First-principles data

SI2O6 (C2/c) by r²SCAN+rVV10 and r²SCAN => electron Frohlich coupling 2.89, electron polaron binding 138 meV, electron polaron mass 1.6 m_e, mean longitudinal polar phonon 48 meV
PtAlO4 (I4_1md), at 600 K by DFT (r2SCAN) => cubic forces at classical thermal displacements percent of harmonic 16, four phonon percent of heat carrying phonons scattering 4, tunnelling percent of conductivity 3